DFT results

| crystal | symmetry | method | remark | energy of mixing ΔE_mix (reference states: SnP and LaP, both in space group Fm-3m) [meV atom⁻¹] |
|---|---|---|---|---|
| LaSnP2 | P4/mmm | SCAN | doubtful: the cell and its end members may not have kept one structure | 145.3 |